Within r²SCAN, the Ni-Cu-Ag compound NiCu3Ag (Cm) is found to have a Cu–neighbour distance averaged over the 12 closest atoms of 2.593 angstrom and an Ag–neighbour distance averaged over the 12 closest atoms of 2.614 angstrom.